HfZr2Ni4Si4 [Immm] was studied in DFT (r2SCAN), where its occupation n_3p per Si atom equals 3.1 and its DOS-weighted average of E − EF over occupied Si 3p states equals -3.88 eV. Within DFT (r2SCAN), rhombohedral Sr-La-Rh compound SrLa₂Rh₉ [R3̄m, No. 166] is found to have an occupation n_5d per La atom of 2.2, a DOS-weighted average of E − EF over occupied La 5d states of -2.38 eV, an occupation n_4f per La atom of 0.2, a DOS-weighted average of E − EF over occupied La 4f states of -1.63 eV, an occupation n_4d per Rh atom of 8.3 and a DOS-weighted average of E − EF over occupied Rh 4d states of -2.37 eV. cubic barium thorium technetium oxide (Ba₂ThTcO₆) [Fm3̄m, No. 225] was studied in DFT (r2SCAN), where its occupation n_4d per Tc atom equals 4.7, its technetium 4d band centre (filled states only, valence band top at zero) equals -3.41 eV, its occupation n_2p per O atom equals 4.9 and its oxygen 2p band centre (filled states only, valence band top at zero) equals -3.47 eV. Within DFT (r2SCAN), BiZrSi2O8 [I-4m2] is found to have an occupation n_6s per Bi atom of 1.5, a DOS-weighted average of E − EF over occupied Bi 6s states of -8.34 eV, an occupation n_6p per Bi atom of 1.1, a DOS-weighted average of E − EF over occupied Bi 6p states of -5.38 eV, an occupation n_4d per Zr atom of 1.7 and a DOS-weighted average of E − EF over occupied Zr 4d states of -4.40 eV. TiCoRhSn [F-43m] was studied in DFT (r2SCAN), where its occupation n_3d per Ti atom equals 2.9, its DOS-weighted average of E − EF over occupied Ti 3d states equals -2.44 eV, its occupation n_3d per Co atom equals 7.8, its DOS-weighted average of E − EF over occupied Co 3d states equals -2.54 eV, its occupation n_4d per Rh atom equals 8.4 and its DOS-weighted average of E − EF over occupied Rh 4d states equals -3.35 eV. Within DFT (r2SCAN), triclinic gold gallium germanide (Au₆GaGe) [P1̄, No. 2] is found to have an occupation n_5d per Au atom of 9.7, a DOS-weighted average of E − EF over occupied Au 5d states of -4.54 eV, an occupation n_4s per Ga atom of 1.4, a DOS-weighted average of E − EF over occupied Ga 4s states of -6.42 eV, an occupation n_4p per Ga atom of 2.3 and a DOS-weighted average of E − EF over occupied Ga 4p states of -4.37 eV. Within DFT (r2SCAN), SrPdGa6 [P4/mmm] is found to have an occupation n_4d per Pd atom of 9.2, a DOS-weighted average of E − EF over occupied Pd 4d states of -3.91 eV, an occupation n_4s per Ga atom of 1.1, a DOS-weighted average of E − EF over occupied Ga 4s states of -6.69 eV, an occupation n_4p per Ga atom of 2.2 and a DOS-weighted average of E − EF over occupied Ga 4p states of -3.45 eV. Within r2SCAN+U, orthorhombic silver palladium chromium oxide (AgPdCrO₄) [Imma, No. 74] is found to have an occupation n_2p per O atom of 4.9 and an oxygen 2p band centre (filled states only, valence band top at zero) of -4.05 eV.